DFT results

hcp copper in P63/mmc by PBEsol -> length of lattice vector a 2.524 Å, cell parameter along the c axis 4.119 Å, ρ_calc 9.286 g/cm^3, average distance from each atom to its closest neighbor 2.523 Å, shortest Cu–neighbor distance in the first coordination shell 2.523 Å, d_max from Cu to its first coordination shell 2.524 Å; vs lab value: Cu (fcc, Fm-3m): density = 8.9 g/cm³
Cd3S2Se in C2/m, -2.4% biaxial strain in the (001) plane by PBEsol -> length of lattice vector a 16.48 Å, b 3.786 Å, cell parameter along the c axis 7.939 Å, ρ_calc 6.593 g/cm^3, average distance from each atom to its closest neighbor 2.637 Å, shortest Se–neighbor distance in the first coordination shell 2.635 Å
NaHZnSiO4 in P212121 by PBEsol -> length of lattice vector a 5.165 Å, b 7.659 Å, cell parameter along the c axis 9.335 Å, ρ_calc 3.264 g/cm^3, average distance from each atom to its closest neighbor 1.603 Å, shortest Na–neighbor distance in the first coordination shell 2.435 Å
In2PAs in Cm, +0.8% biaxial strain in the (001) plane by PBEsol -> length of lattice vector a 22.16 Å, b 4.268 Å, cell parameter along the c axis 7.299 Å, ρ_calc 5.143 g/cm^3, average distance from each atom to its closest neighbor 2.577 Å, shortest As–neighbor distance in the first coordination shell 2.614 Å
ordered InAl0.5Ga0.5S3 in P1 by r2SCAN -> length of lattice vector a 6.760 Å, b 6.760 Å, cell parameter along the c axis 7.257 Å, ρ_calc 3.509 g/cm^3, average distance from each atom to its closest neighbor 2.276 Å, shortest Ga–neighbor distance in the first coordination shell 2.198 Å
FePt2Ni in P4/mmm by PBE -> length of lattice vector a 3.862 Å, cell parameter along the c axis 3.684 Å, ρ_calc 15.25 g/cm^3, average distance from each atom to its closest neighbor 2.669 Å; vs lab value: a = 3.871, c = 3.635 Å (ferronickelplatinum), density = 15.39 g/cm³ (ferronickelplatinum, calculated from X-ray cell)
wurtzite beryllium selenide, +3% biaxial strain in the (0001) plane by PBEsol -> length of lattice vector a 3.728 Å, cell parameter along the c axis 5.910 Å, ρ_calc 4.109 g/cm^3, average distance from each atom to its closest neighbor 2.235 Å, shortest Be–neighbor distance in the first coordination shell 2.235 Å, d_max from Be to its first coordination shell 2.269 Å; vs lab value: unstrained BeSe (F-43m): density = 4.32 g/cm³
MnFePd3Ni3 in P4mm, -1.5% biaxial strain in the (001) plane by PBEsol -> length of lattice vector a 3.669 Å, cell parameter along the c axis 7.354 Å, ρ_calc 10.17 g/cm^3, average distance from each atom to its closest neighbor 2.513 Å, shortest Ni–neighbor distance in the first coordination shell 2.429 Å, d_max from Ni to its first coordination shell 2.608 Å
cerium yttrium lutetium oxide (Ce2YLuO6) in P3m1 by PBEsol -> length of lattice vector a 3.697 Å, cell parameter along the c axis 11.68 Å, ρ_calc 7.687 g/cm^3, average distance from each atom to its closest neighbor 2.271 Å
Cr2SeO6 in P42/mnm by PBE+U -> length of lattice vector a 4.539 Å, cell parameter along the c axis 8.877 Å
InAlPAs in Pmm2, at 0.5 GPa by PBE -> length of lattice vector a 4.097 Å, b 4.127 Å, cell parameter along the c axis 5.831 Å, ρ_calc 4.172 g/cm^3, average distance from each atom to its closest neighbor 2.470 Å, shortest Al–neighbor distance in the first coordination shell 2.415 Å
Ga3AlB2N6 in Cm by r2SCAN -> length of lattice vector a 11.11 Å, b 2.985 Å, cell parameter along the c axis 6.999 Å, ρ_calc 5.063 g/cm^3, average distance from each atom to its closest neighbor 1.700 Å, conventional unit cell angle β 105.1 degrees
Ag-Cu-Sn compound Ag2CuSn in P21/m by PBEsol -> length of lattice vector a 4.892 Å, b 4.548 Å, cell parameter along the c axis 6.036 Å, ρ_calc 9.843 g/cm^3, average distance from each atom to its closest neighbor 2.743 Å, conventional unit cell angle β 90.31 degrees
CuGaSTe in R3m, -1% uniaxial strain along [0001] by PBEsol -> length of lattice vector a 3.977 Å, cell parameter along the c axis 19.39 Å, ρ_calc 5.493 g/cm^3, average distance from each atom to its closest neighbor 2.341 Å, d_max from S to its first coordination shell 2.319 Å, avg. transverse strain εT 0.210 %
tungsten molybdenum silicide (WMo2Si6) in C222, -1.5% uniaxial strain along [010] by PBEsol -> length of lattice vector a 4.587 Å, b 7.806 Å, cell parameter along the c axis 6.608 Å, ρ_calc 7.639 g/cm^3, average distance from each atom to its closest neighbor 2.554 Å, shortest Mo–neighbor distance in the first coordination shell 2.560 Å
Mn-Fe-Co-Pd compound MnFeCo3Pd3 in P4mm by PBE -> length of lattice vector a 3.857 Å, cell parameter along the c axis 7.127 Å, ρ_calc 9.502 g/cm^3, average distance from each atom to its closest neighbor 2.526 Å, shortest Mn–neighbor distance in the first coordination shell 2.640 Å, d_max from Mn to its first coordination shell 2.809 Å